Simulation summary

Calculations on a neutral Mo vacancy in Ta2MoN3 (P-62m) (36-atom cell, from the pure elements) with DFT (LDA) (remark: doubtful: it includes the strain energy of another functional's geometry) yield an energy of formation of 1.0 eV.

With DFT-PBEsol, we obtain for a neutral Y vacancy (site 2 of 3) in Y5HfN6 (C2/m) (36-atom cell, from the pure elements) an energy of formation of 5.6 eV.

With DFT-r2SCAN, we obtain for a neutral Hf vacancy in Mg3Hf2TaN6 (C2/m) (36-atom cell, from the pure elements) an energy of formation of 5.5 eV.

With DFT-HSE06, we obtain for a neutral H interstitial (H_i) in Nb-Mo-Mn compound Nb6Mo5Mn (Immm, no. 71) (24-atom cell, from the pure elements) (remark: doubtful: it includes the strain energy of another functional's geometry) an energy of formation of -0.4 eV.

Calculations on a neutral Mo monovacancy (VMo) in niobium tungsten molybdenum carbide NbW3MoC5 (P3m1, no. 156) (40-atom cell, from the pure elements) with DFT-HSE06 (remark: doubtful: it includes the strain energy of another functional's geometry) yield an energy of formation of 6.6 eV.

Calculations on a neutral F interstitial (F_i) in In2NAs (P1, no. 1) (24-atom cell, from the pure elements) with PET-MAD-S 1.6 (machine-learned potential) yield an energy of formation of -2.7 eV.

With DFT-HSE06, we obtain for a neutral P monovacancy (VP) (site 1 of 2) in Ga3P2As (P6_3mc, no. 186) (36-atom cell, from the pure elements) (remark: doubtful: it includes the strain energy of another functional's geometry) an energy of formation of 3.9 eV.

Calculations on a neutral H interstitial (H_i) in Ga6AlBAs8 (Pm, no. 6) (32-atom cell, from the pure elements) with MACE-MPA-0+D3(BJ) (machine-learned potential) yield an energy of formation of -0.1 eV.